Computed values

We ran DFT-PBEsol on a B_i center in hexagonal GeO2 (in the lowest form on its migration path) (remark: not checked against measurements) and found that its relaxation volume ΔV_rel of the +1 charge state, Fermi energy at the valence band edge is 13.4 Å^3 and its relaxation volume ΔV_rel of the +1 charge state, Fermi energy at the conduction band edge is 18.3 Å^3.
When the reaction Hf(MeCp)2Me(OMe) → C14H19HfO* + H* (by C-H scission; Hf(MeCp)2Me(OMe) = methoxo(methyl)bis(methylcyclopentadienyl)hafnium) at a full inhibitor layer of butanethiol (bound by BuSH → C4H9* + S* + ½ H2; 2.7 per nm²) on clean (110) facet of W (1.48 nm² cell, gas at 10 Pa) is calculated with transition-state theory on r2SCAN+rVV10 (remark: not checked against measurements; assumes that the H is carried off; with estimated vibrations), the log10 of net reaction events per site per second at 150 °C, disregarding competing reactions is -8.2, the log10 of net reaction events per site per second at 250 °C, disregarding competing reactions is -7.4 and the log10 of net reaction events per site per second at 350 °C, disregarding competing reactions is -6.9.
We ran r2SCAN+rVV10 on magnesium- and germanium-codoped wurtzite GaN, with 12.5% and 12.5% of cation sites occupied, respectively (stress-free, one quasi-random Ga36Mg6Ge6N48 cell, single domain) and found that its clamped-ion piezoelectric constant e33 is -0.76 C m⁻², its e33 − e33^(0), with e33^(0) the clamped-ion term is 1.62 C m⁻² and its clamped-ion elastic constant C33 is 444 GPa.
We ran a mean-field microkinetic model on RPBE//rev-vdW-DF2 (worse than guessing on published processes) on thermal-mode ALD of TiN, step 1 TiBr4, step 2 NH3, on the TiN(100) growth surface with both N and Ti in the terminating layer (doses: 10 Pa for 2 s then 100 Pa for 10 s, with 5 s purges) (remark: this model missed its lab check; the model lacks some of a nitride's states, so a lack of growth may be false; no growth of TiN; that may be false, as this functional puts deposition too far uphill) and found that its net N atom uptake per ALD cycle at 100 °C is 0.00 atoms/nm², its net Ti atom uptake per ALD cycle at 100 °C is 0.00 atoms/nm², its net N atom uptake per ALD cycle at 200 °C is 0.00 atoms/nm², its net Ti atom uptake per ALD cycle at 200 °C is 0.00 atoms/nm², its net N atom uptake per ALD cycle at 300 °C is 0.00 atoms/nm² and its net Ti atom uptake per ALD cycle at 300 °C is 0.00 atoms/nm².
When V2B3 (Cmcm) (averaged over orientations, single crystal with fully diffuse surfaces) is calculated with PBEsol + a Boltzmann size-effect model (remark: not checked against measurements; its bulk resistivity comes from a calculation that missed its lab check), the thin-film resistivity at 295 K and 5 nm thickness is 22.1 micro-ohm cm, the thin-film resistivity at 295 K and 10 nm thickness is 17.0 micro-ohm cm, the thin-film resistivity at 295 K and 20 nm thickness is 14.2 micro-ohm cm and the thin-film resistivity at 295 K and 50 nm thickness is 12.6 micro-ohm cm.
We ran a collision-limit estimate on ωB97M(2)//PBE0-D3(BJ) on the gas-phase reaction Zr(OMe)4(PMe3) → Zr(OMe)4 + PMe3 (remark: not checked against measurements) and found that its log10 of an upper bound on the high-pressure rate constant in s⁻¹ at 200 °C is 12.5.
When the reaction Co(CO)3(NO)(g) + 2/3 Si3H8(g) → CoSi2(s) + 3 CO(g) + 1/6 H2(g) + NH3(g) + H2O(g) is calculated with ωB97M-V with measured sublimation enthalpies and rev-vdW-DF2's formation energy of the solid (remark: this method missed its lab check), the heat of reaction at 298 K (ΔH) is -5.45 eV.
When the aqueous cleavage of the Si-O bond of SiF3-OSi(CH3)3 (a cluster model of a silylated oxide or low-k film) by water (helped by H3PO4) (3 further explicit waters, etchant at 1 mol/L, associative path) is calculated with ωB97M-V/SMD//B3LYP-D4 (remark: this method missed its lab check; the change with temperature is unreliable), the ΔG‡(80 °C, largest rise from reactants or any earlier minimum) is 68.3 kJ mol⁻¹, the log10 of the per-bond transition state theory rate in s⁻¹ at 80 °C in 1 M etchant is 2.8, the ΔG‡(160 °C, largest rise from reactants or any earlier minimum) is 86.4 kJ mol⁻¹ and the log10 of the per-bond transition state theory rate in s⁻¹ at 160 °C in 1 M etchant is 2.5.
We ran RPBE on Zn at the Σ13 symmetric tilt grain boundary of bcc Mo with boundary plane (510) and tilt axis [001] (one solute atom per 0.76 nm²) (remark: only its sign in r2SCAN was checked against measurements) and found that its Δ(2γ_int) per solute atom in the Rice-Wang model, solute at its most stable site on either fracture surface (negative = embrittling) is -1.27 eV.
We ran DFT (LDA) on zinc- and tantalum-codoped wurtzite GaN, with 33.3% and 16.7% of cation sites occupied, respectively (stress-free, one quasi-random Ga24Zn16Ta8N48 cell, uniform polarization reversal through the layered hexagonal structure) (remark: the same calculation in r2SCAN+rVV10 missed its lab check; real films switch at far lower fields) and found that its Ec (intrinsic, max. path slope, forward) is 16.3 MV/cm and its intrinsic Ec from the steepest slope of the path (backward) is 19.7 MV/cm.
We ran HSE06 (partly with r2SCAN force constants) + T-matrix and Boltzmann transport on a vacancy on Si's site in diamond cubic Si (Fd-3m) (charge +2, no free-carrier scattering, 1e20 defects/cm³) (remark: the same calculation in r2SCAN missed its lab check on dopants that give free carriers; the change in the bonds probably reaches beyond the atoms calculated; from a small supercell, whose images affect the defect strongly; a lower structure may have been missed; this charge state may not be the stable one; rough, as an atom is too loosely held to be harmonic) and found that its decrease in the lattice contribution to the thermal conductivity at 300 K is 72 % and its additional thermal resistivity at 300 K is 15 m K/kW.
We ran DFT-PBEsol on P at the Σ7 (0001) twist GB in hcp Ru (one solute atom per 1.33 nm²) (remark: only its sign in r2SCAN was checked against measurements) and found that its Δ(2γ_int) per solute atom in the Rice-Wang model, solute at its most stable site on either fracture surface (negative = embrittling) is -1.32 eV.
When interstitial chlorine in amorphous indium gallium zinc oxide (In:Ga:Zn = 3:2:1) (at a site where it rests at charge -1 as a chloride ion, with Cl bonded to Ga at 2.44 Å, In at 2.55 Å, In at 2.69 Å, Fermi level at the conduction band minimum, against ½Cl2) is calculated with DD-PBE0 (remark: a learned potential made the glass; not checked against measurements; one site in one model), the formation energy in charge state -1 is -0.60 eV.
We ran LAK on r2SCAN geometries on an In atom (bonded to 6 O; 3.79 Å from the defect) at interstitial H (charge -1; as a hydroxyl; nearest metals Zn at 2.4 Å, Ga at 2.4 Å, Zn at 2.7 Å, In at 3.1 Å and In at 3.3 Å) in amorphous-phase InGaZnO4 (remark: such values missed their lab check, which had only other elements; a learned potential made the glass; metals trap two of the electrons, and in HSE06 such forms are almost never as stable as charge +1; includes a lasting rearrangement of the glass; the sign means little, as η is near 1) and found that its ¹¹⁵In quadrupolar coupling constant C_Q is -142 MHz.
When the gas-phase oxidative addition Rh(C2H4)Cp + CH3CH2I → Rh(C2H4)(C2H5)CpI is calculated with ωB97X-D3(BJ), the entropy of activation at 298 K with respect to the free reactants (singlet channel, 1 bar standard state) is -181.3 J/(mol K) and the ZPE correction to the singlet barrier height measured from the isolated reactants is 2.2 kJ mol⁻¹.
We ran r2SCAN+rVV10 on the band of the twist of NH2 bonded to two Si (mixed with the Mo-N stretch of N bonded to Mo and Si; Si-N stretch of N bonded to Mo and Si; the lower in wavenumber of 2 such; one mode per cell) at the reacting site after the step N-MoF5* + NH3 → N-MoF4(NH2)* + HF (earlier: MoF6 binds at N-H and loses F as HF; one surface proton had also moved) on β-Si3N4(0001) with 6.0 NH2 and 6.0 NH per nm² (1.5 nm² cell) (remark: such values missed their lab check in r2SCAN+rVV10; the product may have lower forms) and found that its harmonic vibrational frequency is 1088 1/cm.